With DFT (LDA), we obtain for CsRbAl2As2O7 (Imm2) an electron effective mass of 1.15 electron masses.